We ran r²SCAN+rVV10 on monoclinic Ag5Si2Te7 [Cc, monoclinic] and found that its mean atoms-in-molecules (AIM) charge on Ag is 0.14 e, its mean atoms-in-molecules (AIM) charge on Si is 0.85 e and its mean atoms-in-molecules (AIM) charge on Te is -0.34 e. When orthorhombic CaCu3O4 [Cmmm, orthorhombic] is calculated with r²SCAN+U, the E_above_hull is 60 meV per atom and the mass density is 5.08 g/cm^3.